Calculated properties

Cd2VAsO7 (C2/m), +3.6% shear strain between [100] and [010] by LDA -> avg. NN distance rNN 1.783 Å, smallest first-neighbour distance of cadmium 2.176 Å, longest Cd–neighbour distance in the first coordination sphere 2.347 Å